Computed values

Calculations on YRhH6 [R-3m] with PBEsol yield an atomic volume of 7.9 Å3/atom.
With PET-OMat-S (machine-learned potential), we obtain for CuInSn [Ima2, No. 46] a lowest zone-center optical phonon frequency (negative if imaginary) of 66.55 cm-1.
With SCAN, we obtain for Mg2ZrO4 [C2/m, No. 12] an atomic volume of 12.8 Å3/atom.
Calculations on InZn4Al2 [C2/m] with PBEsol (remark: without LO-TO splitting) yield an ω_max(Γ) of 369 cm-1.